First-principles data

| crystal | symmetry | system | functional | remark | result |
|---|---|---|---|---|---|
| hexagonal SrPdP | P6₃/mmc | - | HSE03+SOC | - | density of states within about 0.2 eV of the Fermi level 0.384 states/eV per atom |
| tetragonal HfPd₃Zn₂ | P4/mmm | - | GAM | - | density of states within about 0.2 eV of the Fermi level 0.642 states/eV per atom |
| tetragonal Zr₂N | P4₂/mnm | constrained to the Ti₂N lattice | DFT-LDA | - | density of states within about 0.2 eV of the Fermi level 0.498 states/eV per atom |
| orthorhombic SnPb₃C₂Ge₂ | Pmm2 | +0.8% isotropic strain within the (001) plane | rMS-RPBEl | - | density of states within about 0.2 eV of the Fermi level 0.273 states/eV per atom |
| cubic La₃AlO | Pm-3m | [110], [001] shear strain component = +2.25% | r²SCAN | - | density of states within about 0.2 eV of the Fermi level 0.594 states/eV per atom; energy relative to the unstrained cell 1.325 meV/atom; shear stress 0.781 GPa |
| eta-AuSn₄ | Ccce | +1.6% strain applied along the [001] axis | DFT-LDA | - | density of states within about 0.2 eV of the Fermi level 0.456 states/eV per atom |
| monoclinic Y₂Fe₂CSi₂ | C2/m | at 1.5 GPa | r²SCAN | - | density of states within about 0.2 eV of the Fermi level 0.428 states/eV per atom |
| tetragonal PbTe₃ | P4/mmm | - | DFT-LDA | doubtful | density of states within about 0.2 eV of the Fermi level 0.434 states/eV per atom; mean Fermi velocity 10.40 10⁵ m/s |